Compound; Space group; System; Functional; Remark; Result; lab value
Al2GeS; I-42d; -1.5% biaxial strain in the (110) plane, other dimensions held; HSE; -; lowest Γ-point phonon frequency excluding acoustic modes (imaginary reported as negative) 95.84 1/cm; -
BaCaZn2Ag2; P-3m1; -; GGA-PBEsol; -; "lowest Γ-point phonon frequency excluding acoustic modes (imaginary reported as negative) 58.67 1/cm; phonon-induced electrical resistivity parallel to the basal plane at 300 K 24.66 uOhm cm; c-axis resistivity due to electron-phonon scattering at 300 K 88.75 uOhm cm; total EPC strength λ 0.535; electronic mean free path ℓ at 300 K 4.900 nm"; -
Co3Ni; Pm-3m; at 6 GPa; MEAM (force field); -; lowest Γ-point phonon frequency excluding acoustic modes (imaginary reported as negative) 217.2 1/cm; -
rhombohedral KNbO3; -; +1.5% uniaxial strain along [1-100], other dimensions held; GGA-PBEsol; -; "lowest Γ-point phonon frequency excluding acoustic modes (imaginary reported as negative) 163.9 1/cm; ε∞ (isotropic average) 5.408; directionally averaged long-wavelength refractive index 2.325"; unstrained KNbO3 (Amm2): electronic permittivity = 4.69, refractive index = 2.33 (at 633 nm)
ordered Mg0.25Zn0.75Se0.5Te0.5; P3m1; -3.6% biaxial strain in the (0001) plane; vdW-DF2; -; lowest Γ-point phonon frequency excluding acoustic modes (imaginary reported as negative) 28.37 1/cm; -
ordered LaAl0.5Ga0.5; Amm2; on the lattice of La2AlSi; MACE-MPA-0 (machine-learned potential); -; lowest Γ-point phonon frequency excluding acoustic modes (imaginary reported as negative) 56.39 1/cm; -
Ba2SrAu; Amm2; -; MACE-MPA-0 (machine-learned potential); -; lowest Γ-point phonon frequency excluding acoustic modes (imaginary reported as negative) 38.05 1/cm; -
Fe2RuIn3; P4/mmm; -; SevenNet-l3i5 (machine-learned potential); -; lowest Γ-point phonon frequency excluding acoustic modes (imaginary reported as negative) 65.18 1/cm; -
Ag2PbSTe2; Cmc2_1; -; r²SCAN; -; lowest Γ-point phonon frequency excluding acoustic modes (imaginary reported as negative) 20.27 1/cm; -
Pt8NiPd; P4/m; -0.8% biaxial strain in the (001) plane; r²SCAN; doubtful: the run may have ended in a false, metastable or unconverged electronic or spin state; lowest Γ-point phonon frequency excluding acoustic modes (imaginary reported as negative) -204.3 1/cm; -
SiPdGe; P-62m; -; GGA-PBEsol; -; lowest Γ-point phonon frequency excluding acoustic modes (imaginary reported as negative) -74.21 1/cm; -
Hf2RuAu; Fm-3m; -; HSE; -; lowest Γ-point phonon frequency excluding acoustic modes (imaginary reported as negative) 46.38 1/cm; -